First-principles data

| compound | symmetry | system | method | remark | result |
|---|---|---|---|---|---|
| Cu1 Ga5 Y1 | P4/mmm, #123 | - | PBEsol | - | second-order elastic constant C33 125.1 GPa; second-order elastic constant C44 26.38 GPa; isotropic Poisson ratio (VRH) 0.322; aggregate compressional wave velocity VP 4.292 km s⁻¹; shear sound speed (polycrystalline) 2.198 km s⁻¹; Debye temperature from elastic constants 282.3 K |
| As6 Ga7 P1 | I-4m2, #119 | - | r²SCAN | - | volume 22 A^3/atom |
| Ag1 La1 Y1 Zn1 | F-43m, #216 | - | SOGGA | - | lowest ω_opt(Γ) (< 0 if imaginary) 77.00 1/cm |
| Ba1 Ga3 Mg1 | F222, #22 | - | OFR2 | - | volume 23 A^3/atom |
| Al1 C4 Nb6 Ru1 | P-6m2, #187 | - | rev-vdW-DF2 | - | calculated band gap 0.0 eV |
| BaZrN2 | P4/nmm | - | PBEsol | - | formation energy per atom -1.4 eV per atom |
| Au1 C2 Ti4 Zn1 | P-6m2, #187 | - | PBEsol | without LO-TO splitting | highest-frequency Γ mode without LO–TO splitting 645 1/cm |
| antiperovskite Sc3InN | Pm-3m | -2% uniaxial strain along [111] | LDA | without LO-TO splitting | highest-frequency Γ mode without LO–TO splitting 524 1/cm |
| ordered Sc₀.₅Al₀.₅N | C2/m, #12 | - | M05-2X | - | calculated band gap 5.5 eV |
| Ge1 Hf1 Mn2 N4 | Cm, #8 | - | AM05 | not the ground state | magnetic moment per atom 1.2 μ_B/atom |
| Ta4W4CuRu | Cmmm | - | MACE-MPA-0 (machine-learned potential) | - | volume 16 A^3/atom |
| Au1 Cu1 In4 Sc6 | I4/mmm, #139 | -3% biaxial strain in the (001) plane | HSE06 | doubtful | energy difference ΔE with respect to the unstrained lattice 10.25 meV/atom |
| ordered Zr₀.₅Ti₀.₅Te₂ | C2/m, #12 | - | rVV10 | - | volume 30 A^3/atom |
| Al6N5P | P31m | - | DD-PBE0 | - | calculated band gap 4.6 eV |
| Cu4 Ga1 Sc1 | F-43m, #216 | - | r²SCAN | - | volume 14 A^3/atom |
| Co2 Sn1 Y1 | Fm-3m, #225 | - | MACE-MPA-0 (machine-learned potential) | - | formation energy per atom -0.2 eV per atom |